{"formula": "isolated neutral Al–Br atom pair", "case": "lowest-energy state found, classical scattering from the repulsive branch, Br incident on Al at rest, as a function of laboratory energy", "xc": "scalar-relativistic r2SCAN", "remark": "not checked against measurements", "nuclear stopping cross-section εn at an incident energy of 396 eV [eV Å²]": 524, "nuclear stopping cross-section εn at an incident energy of 1188 eV [eV Å²]": 881, "nuclear stopping cross-section εn at an incident energy of 3961 eV [eV Å²]": 1460, "nuclear stopping cross-section εn at an incident energy of 11884 eV [eV Å²]": 2000}
{"formula": "isolated neutral Br–Hf atom pair", "case": "lowest-energy state found, classical scattering from the repulsive branch, Br incident on Hf at rest, as a function of laboratory energy", "xc": "scalar-relativistic r2SCAN", "remark": "not checked against measurements", "nuclear stopping cross-section εn at an incident energy of 145 eV [eV Å²]": 304, "nuclear stopping cross-section εn at an incident energy of 434 eV [eV Å²]": 577, "nuclear stopping cross-section εn at an incident energy of 1448 eV [eV Å²]": 1070, "nuclear stopping cross-section εn at an incident energy of 4343 eV [eV Å²]": 1800}